Simulation summary

Formula; Space group; Theory; Result
Ba2ZnF6; Cmce; r2SCAN meta-GGA; bulk modulus 70 GPa
Ca3HfZr2As6; C2/m; r2SCAN meta-GGA; formation energy -1.39 eV/atom
Pd8InSb2; C2/m; r2SCAN meta-GGA; states at the Fermi level 0.37 per eV per atom
RbAc2NpO6(O2); P2/m; r2SCAN shifted to the HSE06 gap; "refractive index at long wavelengths 2.05; electronic permittivity 4.20; refractive index at 589 nm 2.15; birefringence at long wavelengths 0.062; birefringence at 589 nm 0.035; onset of direct absorption at 1 per μm 3.01 eV"